Calculated properties

When C10H8N2 [P21/c] is calculated with rVV10, the computed band-gap energy is 3.03 eV.
When CCl2F2 [Fdd2] is calculated with TM, the computed band-gap energy is 5.87 eV.
When BaIrIn$_{2}$ [Cmcm] (+0.5% biaxial strain parallel to (001)) is calculated with r2SCAN meta-GGA, the computed band-gap energy is 0.00 eV.
When VRu$_{7}$ [Fm$\bar{3}$m] is calculated with GGA-PBEsol, the computed band-gap energy is 0.00 eV.